DFT results

PBEsol gives TaHfW3 (I4mm) a bulk resistivity × MFP, c direction of 11.81 10⁻¹⁶ Ω m², a Hill-averaged Poisson ratio of 0.332, a longitudinal wave speed cL in a polycrystal of 4.411 km s⁻¹, a polycrystalline transverse sound velocity of 2.211 km s⁻¹ and an elastic-constant Debye temperature TD of 287.9 K. Measurements on Si0.5Ge0.5 (alloy, amorphous) find an optical gap of 1.43 eV (film, hydrogenated a-Si,Ge:H, about 50 at.% Ge, magnetron sputtered, Tauc plot). GFN1-xTB (tight binding) gives ordered Si0.5Ge0.5 (P-3m1) (biaxial ε∥ = +0.75%, (0001) plane) a calculated bandgap of 0.0 eV. r2SCAN+D3(BJ) predicts that HfSnSe2Te2 (C2/m) (remark: doubtful: it relaxed to a cell whose proportions differ from the given one's by over 8%) has a V/N of 30 Å³ per atom. AM05 predicts that Ni3AuSn2 (P-3m1) has a formation energy per atom of -0.2 eV atom⁻¹. PBEsol+D3(BJ)+SOC gives Sr2Al3Ge (R-3m) a DOS near EF (about ±0.2 eV) of 0.440 states/eV per atom. r2SCAN+SOC gives TaSnSe2 (P-6m2) (-2.25% uniaxial strain along [1-100], other dimensions held) a DOS near EF (about ±0.2 eV) of 0.374 states/eV per atom and an average Fermi velocity of 5.391 10⁵ m/s. MACE-MPA-0 (machine-learned potential) predicts that Sn2AsS (R-3m) has a V/N of 24 Å³ per atom. HSE06 predicts that K2Mg2Si2O7 (P-31m) has a calculated bandgap of 7.0 eV. GW (G₀W₀@HSE06) gives TaIrSi (F-43m) (-1.5% biaxial strain in the (001) plane) a calculated bandgap of 1.1 eV. LMBJ gives SnPbSi2O8 (Cmmm) a me* of 0.31 m0. r²SCAN predicts that NaYS2 (R3m) has a mean κ_lat (T = 300 K) of 4.092 W/m-K, a lattice thermal conductivity κ⊥ (normal to c) at 300 K of 5.232 W/m-K, a κL along the c axis at 300 K of 1.811 W/m-K and an orientation-averaged phonon thermal conductivity at 300 K for isotopically pure material of 4.102 W/m-K. optPBE-vdW gives ordered Hg0.6Cd0.4Se (R3m) a V/N of 31 Å³ per atom.